First-principles data

## silicon (100)-(2×1) surface with one OH group and one hydrogen atom per dimer and the groups lined up on one side of the row, band of the Si-O stretch of OH bonded to Si (one mode per cell) at the reacting site before the step O-H* + MoO2Cl2 → O-MoO2Cl* + HCl, 1.2 nm² cell
PBEsol results
remark: not checked against measurements; rough, from few k-points
infrared intensity (per cell, summed over both in-plane directions): 78 km/mol

## (0001) surface of β-Si₃N₄ bearing 6.0 NH₂ and 6.0 NH per square nanometer, band of the C-O stretch of CO bonded to Mo (the lower in wavenumber of 2 such; 4 modes per cell) at the reacting site after the step Mo(CO)6 → Mo(CO)5* + CO, 1.5 nm² cell
PBEsol results
remark: not checked against measurements; the product may have lower forms
infrared intensity (per cell, field normal to the surface): 550 km/mol

## amorphous SiO₂ with 4.1 OH/nm², band of the skeletal bend at C bonded to two C and Si (mixed with the C-C stretch of CH bonded to two C; Si-C stretch of C bonded to two C and Si; one mode per cell) at the reacting site after the step O-H* + SiPh(OMe)3 → O-SiPh(OMe)2* + MeOH, 1.5 nm² cell
PBEsol results
remark: not checked against measurements; one small patch, and a learned potential made the glass; the product may have lower forms; rough, from few k-points
infrared intensity (per cell, summed over both in-plane directions): 170 km/mol